* Mg₂ScWO₆ (C2/m, no. 12): HSE12+SOC volume per atom 11 A^3/atom
* Sb₂GeO₅ (Cmc2₁, no. 36): MACE-MPA-0 (machine-learned potential) volume per atom 15 A^3/atom
* ordered In₀.₃₇₅Ga₀.₆₂₅Se₀.₆₂₅S₀.₃₇₅ (P3m1, no. 156), P = 2 GPa: r2SCAN+D3(BJ) volume per atom 24 A^3/atom
* LaYO₂ (R3̄m, no. 166): TM volume per atom 21 A^3/atom
* FrK4Br5 (Immm), +2.4% uniaxial strain along [010]: r2SCAN meta-GGA volume per atom 40 A^3/atom
* TiAg₃ (P6₃/mmc, no. 194), (0001) in-plane biaxial strain of +1%: r2SCAN meta-GGA (remark: doubtful) volume per atom 18 A^3/atom
* ordered Si₀.₅Ge₀.₅ (Pmma, no. 51): r2SCAN meta-GGA volume per atom 21 A^3/atom
* Bi₂SSe₂ (R3̄m, no. 166): DFT-LDA volume per atom 26 A^3/atom